Computed values

Crystal	Space group	Functional	Reflectivity at 450 nm [%]	Reflectivity at 550 nm [%]	Reflectivity at 633 nm [%]	Reflectivity at 650 nm [%]
Hf$_{2}$TiNi$_{4}$Si$_{4}$	Immm	r2SCAN meta-GGA	44	50	51	51
BaSrPd2Ga2	P-3m1	r2SCAN meta-GGA	52	63	63	63
SrRhBi2	P4/nmm	r2SCAN+rVV10	43	57	62	61
TiPt$_{4}$In	Cmcm	r2SCAN meta-GGA	61	61	58	58
NbNi$_{7}$As$_{2}$	I4/mmm	r2SCAN meta-GGA	56	60	63	64
SrMo$_{6}$Se$_{8}$	R$\bar{3}$	r2SCAN meta-GGA	39	42	36	36
Y$_{4}$NSeS$_{2}$	P2/m	r2SCAN meta-GGA	14	49	57	58
Mg$_{4}$Pt$_{2}$In$_{5}$	P2/m	r2SCAN meta-GGA	77	81	82	81
HoRuGa$_{3}$	Pm$\bar{3}$m	r2SCAN meta-GGA	50	54	56	57
Nb$_{2}$CuC MAX phase	-	r2SCAN meta-GGA	46	48	50	51
MoCrMnGa	F$\bar{4}$3m	r2SCAN meta-GGA	52	51	53	51
La$_{2}$GeS	I4$_{1}$/amd	r2SCAN+rVV10	33	30	34	35
LaCoRh$_{2}$B	P4/mmm	r2SCAN meta-GGA	50	56	55	54
Y$_{3}$Pd$_{2}$Au	P4/mmm	r2SCAN meta-GGA	30	44	60	62
Pd$_{2}$TiTe$_{3}$	P2$_{1}$/m	r2SCAN+rVV10	47	45	43	42
SrPt3In2	P6/mmm	r2SCAN meta-GGA	55	68	66	67
CdSnSb2	I-42d	r2SCAN+rVV10	42	38	37	39
MnCo2Al4	R-3m	r2SCAN meta-GGA	38	45	52	52
rock-salt PaAs	-	r2SCAN meta-GGA	39	27	25	27
Hf2Cu5Zn5	Pmmm	r2SCAN meta-GGA	45	58	64	65
Sc$_{4}$NiRh$_{2}$Ga	R$\bar{3}$m	r2SCAN meta-GGA	33	31	40	44
Mg3Zn2Ga2	Immm	r2SCAN meta-GGA	75	76	73	73
Sr$_{3}$Ir$_{4}$Zn$_{4}$	I$\bar{4}$3m	r2SCAN meta-GGA	52	65	66	66
Ga₂Mn₂YC	P4/mmm, No. 123	r2SCAN meta-GGA	46	53	56	56